## rhombohedral NpS₈Tl₄Y₃ in R3̄m
r2SCAN+rVV10 results
NN Y–S separation: 2.75 angstrom
NN Np–S separation: 2.80 angstrom
NN Tl–S separation: 3.19 angstrom

## Ca8InGa2 in Immm
r²SCAN results
NN Ca–Ga separation: 3.19 angstrom
nearest-neighbour Ca–Ca distance: 3.25 angstrom
NN Ca–In separation: 3.45 angstrom

## orthorhombic Ce₂CsS₆ in Amm2
r2SCAN+rVV10 results
nearest-neighbour S–S distance: 2.08 angstrom
NN Ce–S separation: 2.80 angstrom
NN Cs–S separation: 3.55 angstrom

## RbNaTeF6 in P312
r²SCAN results
NN Te–F separation: 2.08 angstrom
NN Na–F separation: 2.31 angstrom
NN Rb–F separation: 2.84 angstrom

## orthorhombic Ba₃Pt₃Zn₈ in Immm
r²SCAN results
NN Pt–Zn separation: 2.51 angstrom
nearest-neighbour Zn–Zn distance: 2.52 angstrom
NN Ba–Pt separation: 3.06 angstrom

## orthorhombic Au₆In₂La in Immm
r²SCAN results
nearest-neighbour Au–Au distance: 2.70 angstrom
NN Au–In separation: 2.79 angstrom
NN La–Au separation: 3.16 angstrom

## YZrNi4 in F-43m
r²SCAN results
nearest-neighbour Ni–Ni distance: 2.47 angstrom
NN Y–Ni separation: 2.91 angstrom
NN Zr–Ni separation: 2.91 angstrom

## tetragonal In₂Pt₉Y in P4/mmm
r²SCAN results
NN Pt–In separation: 2.83 angstrom
nearest-neighbour Pt–Pt distance: 2.83 angstrom
NN Y–Pt separation: 2.86 angstrom

## monoclinic BrCuErO₆Te₂ in P2₁/c
r²SCAN results
NN Te–O separation: 1.87 angstrom
NN Cu–O separation: 1.90 angstrom
NN Er–O separation: 2.28 angstrom
NN Cu–Br separation: 3.00 angstrom

## monoclinic Cu₅Rh₂ in C2/c
r²SCAN results
nearest-neighbour Cu–Cu distance: 2.49 angstrom
NN Rh–Cu separation: 2.55 angstrom

## tetragonal GaP₂Pd₇Te₂ in I4/mmm
r²SCAN results
NN Pd–P separation: 2.31 angstrom
NN Pd–Te separation: 2.73 angstrom
NN Pd–Ga separation: 2.76 angstrom

## rhombohedral Co₄Fe₂GaSi in R3̄m
r²SCAN results
NN Co–Si separation: 2.38 angstrom
NN Fe–Co separation: 2.40 angstrom
NN Co–Ga separation: 2.46 angstrom

## triclinic C₄H₆AgN₃O₃S in P1̄
r2SCAN+rVV10 results
NN C–H separation: 1.09 angstrom
NN O–N separation: 1.25 angstrom
NN C–N separation: 1.31 angstrom
NN C–S separation: 1.72 angstrom
NN Ag–N separation: 2.23 angstrom

## tetragonal GeNi₂PSr in I4mm
r²SCAN results
NN Ni–P separation: 2.25 angstrom
NN Ni–Ge separation: 2.35 angstrom
NN Sr–Ni separation: 3.21 angstrom

## triclinic C₂₂H₂₀F₁₂HgN₄P₂ in P1̄
r2SCAN+rVV10 results
NN H–C separation: 1.08 angstrom
NN N–C separation: 1.35 angstrom
nearest-neighbour C–C distance: 1.36 angstrom
NN P–F separation: 1.61 angstrom
NN Hg–C separation: 2.08 angstrom

## trigonal CaTe₃Y₂ in P3̄m1
r2SCAN+rVV10 results
NN Y–Te separation: 3.03 angstrom
NN Ca–Te separation: 3.14 angstrom